Q: What does r2SCAN+rVV10 give for LaCuPBr (space group #166)?
A: The number of electrons in occupied 5d states per La atom is 2.0, the number of electrons in occupied 4f states per La atom is 0.2, the occupied La 4f band centre relative to the VBM is -2.02 eV, the number of electrons in occupied 3d states per Cu atom is 9.7, the occupied Cu 3d band centre relative to the VBM is -2.51 eV and the number of electrons in occupied 3p states per P atom is 4.0.